cleavage of the Si–N bond in the silicon nitride model cluster Si(NHSiH3)(OH)2-NHSiH3 by aqueous HF2⁻ in the presence of NH4⁺, explicit solvation by 3 extra waters, 1 molar etchant in preassociated form, associative channel by ωB97M-V/SMD//B3LYP-D4 (remark: this method missed its lab check; ωB97M-V's Si-N barriers are far below those from measured etch rates) -> in vacuo electronic energy contribution to the free energy of activation at 25 °C -24.8 kJ/mol, solvation contribution to the Gibbs free energy of activation (implicit solvent, 25 °C) 3.6 kJ/mol, zero-point vibrational energy (ZPVE) contribution to the Gibbs energy of activation at 25 °C 11.5 kJ/mol, thermal enthalpy term ΔH‡_therm of the Gibbs energy of activation at 25 °C -3.6 kJ/mol, activation entropy term −TΔS‡ at 25 °C 62.2 kJ/mol
F-43m GaP with [Be_Ga] = 1.5×10²¹ cm⁻³ (6.25% of Ga sites), periodic neutral impurities, r2SCAN lattice of the undoped host by r²SCAN (remark: the same calculation in HSE06 missed its lab check) -> SOC-induced change in optical effective mass (undoped host, rigid bands, same hole concentration) 3 %